Simulation summary

## free-standing rutile (P42/mnm) TiO2(110) slab with 6 cation layers, zero adsorbate coverage
one-shot HSE06 on r2SCAN+rVV10 orbitals and geometries results
remark: not checked against measurements; these methods wrongly put other TiO2 phases below rutile
total energy referenced to the bulk rutile structure (space group P42/mnm): 98.2 meV per cation